Relaxed structures from a DFT study of Ge on Al's site next to Zr on Al's site in Al2O3 (R-3c)

They can include metastable forms, forms that only their symmetry keeps from distorting, and reference structures, such as a clean host or a free molecule. Many lattices were held, and may come from another functional. Learned potentials proposed many of the starting structures, and made any amorphous part.

A supercell with the defect (74 Al, 1 Ge, 114 O and 1 Zr atoms, charge -1, net moment 1 μB), relaxed in HSE06:
190
Lattice="4.7596 10.9917 -4.3321 7.1393 -9.6178 -4.3321 -11.8989 -1.374 -4.3321" pbc="T T T"
Al 0.049 0.002 -11.082
Al 0.048 -2.784 -10.604
Al -2.373 1.433 -10.604
Al 2.415 1.392 -10.587
O -0.914 -4.155 -9.774
O -3.248 -3.139 -9.763
O 1.691 -2.884 -9.754
O -0.419 -1.243 -9.763
O -3.472 0.258 -9.763
O -0.704 1.286 -9.775
O -3.108 2.906 -9.754
O -0.921 4.132 -9.752
O -3.117 5.399 -9.75
O -3.106 -5.49 -9.729
O 4.041 -1.26 -9.746
O 6.226 -0.003 -9.744
O 1.548 0.055 -9.73
O 4.056 1.267 -9.748
O 1.661 2.87 -9.749
Ge -2.381 -1.374 -9.368
Al -4.769 -5.506 -8.908
Al 0.013 -5.511 -8.902
Al 2.393 -1.378 -8.908
Al 7.144 -1.384 -8.91
Al 4.77 2.748 -8.899
Al -4.763 2.761 -8.908
Al 0.007 2.766 -8.902
Al -2.397 6.875 -8.897
Al -4.761 -8.251 -8.426
Al -2.381 -4.212 -8.431
Al 2.405 -4.136 -8.434
Al -4.837 0.045 -8.431
Al 0.079 0.044 -8.431
Al 4.766 0.001 -8.426
Al 9.519 0 -8.392
Al -2.38 4.15 -8.434
Al 2.387 4.128 -8.422
Al -4.751 8.246 -8.435
O -3.823 -9.617 -7.589
O -1.646 -8.366 -7.576
O -6.416 -8.343 -7.587
O -4.039 -6.778 -7.57
O 0.742 -6.782 -7.581
O -1.438 -5.57 -7.587
O -6.23 -5.504 -7.593
O 3.314 -5.499 -7.581
O -4.057 -4.266 -7.568
O 0.789 -4.291 -7.572
O 5.489 -4.238 -7.583
O -6.491 -2.66 -7.572
O 7.853 -2.656 -7.621
O 3.122 -2.644 -7.593
O 0.963 -1.381 -7.568
O 5.673 -1.386 -7.587
O 10.448 -1.387 -7.567
O -6.484 -0.092 -7.587
O 3.13 -0.109 -7.57
O 7.855 -0.111 -7.566
O -4.046 1.523 -7.569
O 0.783 1.539 -7.587
O 5.48 1.497 -7.589
O 10.256 1.497 -7.566
O -6.23 2.764 -7.57
O -1.438 2.828 -7.572
O 3.309 2.757 -7.576
O 8.053 2.77 -7.62
O -4.031 4.024 -7.593
O 0.742 4.032 -7.581
O 5.483 4.021 -7.585
O -6.396 5.605 -7.587
O -1.654 5.619 -7.581
O 3.104 5.608 -7.57
O -3.834 6.872 -7.583
O 0.917 6.868 -7.566
O -6.386 8.128 -7.621
O -1.653 8.125 -7.567
O -4.018 9.728 -7.586
O -1.474 -2.986 -7.488
O -4.227 -1.353 -7.489
O -1.437 0.214 -7.489
Al -7.145 -6.852 -6.742
Al -2.383 -6.888 -6.734
Al 2.387 -6.872 -6.74
Al -4.885 -2.808 -6.699
Al 0.116 -2.827 -6.699
Al 4.746 -2.762 -6.742
Al 9.497 -2.792 -6.749
Zr -2.379 -1.375 -6.685
Al -7.153 1.386 -6.734
Al 2.397 1.38 -6.734
Al 7.113 1.414 -6.749
Al -2.369 1.512 -6.699
Al -4.741 5.491 -6.742
Al -0.002 5.503 -6.74
Al 4.756 5.503 -6.739
Al -2.371 9.616 -6.739
Al 2.383 -9.615 -6.259
Al -4.753 -5.509 -6.26
Al 0.002 -5.529 -6.25
Al 4.761 -5.503 -6.258
Al -7.168 -1.36 -6.251
Al 2.388 -1.362 -6.26
Al 7.084 -1.399 -6.272
Al -9.521 2.708 -6.255
Al -4.774 2.748 -6.26
Al 0.027 2.765 -6.251
Al 4.726 2.769 -6.255
Al -2.374 6.874 -6.258
Al 2.376 6.87 -6.259
Al 7.133 6.872 -6.258
O 4.031 -9.735 -5.409
O 1.653 -8.133 -5.415
O 6.404 -8.139 -5.412
O -0.918 -6.887 -5.407
O 3.84 -6.867 -5.422
O -3.098 -5.615 -5.416
O 1.658 -5.624 -5.411
O 6.408 -5.618 -5.414
O -5.537 -4.044 -5.415
O 4.022 -4.026 -5.418
O -3.387 -2.827 -5.408
O 1.511 -2.773 -5.415
O 6.176 -2.772 -5.422
O -8.079 -2.747 -5.411
O -10.249 -1.487 -5.415
O -0.618 -1.52 -5.408
O 4.022 -1.49 -5.419
O -7.885 0.116 -5.407
O 1.652 0.123 -5.416
O 6.378 0.121 -5.443
O -3.134 0.223 -5.407
O -10.449 1.349 -5.415
O -5.693 1.368 -5.416
O 3.824 1.376 -5.417
O -7.864 2.622 -5.417
O 1.663 2.648 -5.407
O -3.114 2.694 -5.415
O 6.319 2.686 -5.397
O -5.48 4.227 -5.42
O -0.719 4.247 -5.411
O 4.014 4.252 -5.415
O -3.285 5.495 -5.418
O 1.457 5.497 -5.415
O 6.21 5.503 -5.414
O -0.732 6.759 -5.422
O 4.029 6.767 -5.412
O 1.655 8.357 -5.408
O 6.412 8.351 -5.422
O 3.834 9.62 -5.408
O -0.674 -4.067 -5.342
O -5.564 -1.505 -5.342
O -0.901 1.448 -5.342
Al 4.749 -8.244 -4.578
Al -2.376 -4.122 -4.579
Al 2.384 -4.14 -4.565
Al -9.524 -0.01 -4.567
Al -4.761 -0.004 -4.579
Al -0.002 0.002 -4.579
Al 4.74 -0.004 -4.571
Al -2.366 4.134 -4.565
Al 2.374 4.13 -4.567
Al 4.765 8.252 -4.578
Al 2.374 -6.864 -4.103
Al -4.763 -2.752 -4.081
Al 4.735 -2.763 -4.102
Al 0.005 -2.749 -4.081
Al -7.137 1.364 -4.09
Al -2.381 1.378 -4.081
Al 2.37 1.376 -4.09
Al -0.002 5.487 -4.103
Al 4.755 5.5 -4.094
O 3.105 -5.384 -3.251
O -1.657 -2.858 -3.25
O -4.026 -1.259 -3.25
O -1.456 -0.006 -3.25
O 0.915 4.111 -3.254
O 3.102 5.371 -3.257
O 0.93 -4.121 -3.235
O 3.1 -2.869 -3.249
O 0.732 -1.267 -3.234
O -6.213 0.003 -3.238
O 3.275 0 -3.249
O -4.029 1.266 -3.234
O 0.73 1.256 -3.238
O -1.656 2.865 -3.235
O 3.098 2.86 -3.244
Al -2.38 -1.374 -2.402
Al 2.375 -1.38 -2.408
Al -0.005 2.74 -2.407
Al 0.002 -0.004 -1.926
